Simulation summary

trigonal BaAlGeH (P3m1, trigonal) by PBEsol on HSE06 bands + SOC => mean mobility of electrons over crystal directions at 300 K 129.3 cm2/V·s, μe in the basal plane at 300 K 171.0 cm2/V·s, electron mobility along the c axis at 300 K 45.80 cm2/V·s, electron mobility parallel to the applied stress at 300 K 45.80 cm2/V·s, average μe perpendicular to the stress direction at T = 300 K 171.0 cm2/V·s, one-third of the trace of the hole mobility tensor at 300 K 161.2 cm2/V·s
LaPb3 (Pm-3m), at 4 GPa by PET-OMAD-S (machine-learned potential) => compression modulus 65 GPa
hexagonal Hf3AlB8 (P6/mmm, hexagonal) by PBEsol => compression modulus 249 GPa
InAl (Fd-3m) by PBEsol => calculated energy band gap 0.00 eV
cubic SrLa3 (Pm-3m, cubic) by PBEsol => mean density of states in a window of roughly ±0.4 eV centred on EF 1.603 states/eV per atom, arithmetic mean of the Voigt and Reuss shear moduli 13.98 GPa, polycrystalline Young's modulus (Hill) 34.96 GPa, highest Gamma-point phonon wavenumber of the calculated cell 113.6 cm⁻¹, ΔE_mix vs. Fm-3m Sr and Fm-3m La 133.1 meV per atom, Poisson's ratio (Voigt–Reuss–Hill average) 0.250
tetragonal YScAl2N4 (P4mm, tetragonal) by PBEsol => volume per atom 10.9 A^3/atom
cubic B4PN3 (P-43m, cubic) by PBE => electron band mass 0.36 m_e
perovskite KMgF3 (Pm-3m) by MACE-MPA-0+D3(BJ) (machine-learned potential) => lowest zone-centre optic mode frequency (negative when imaginary) 160.1 cm⁻¹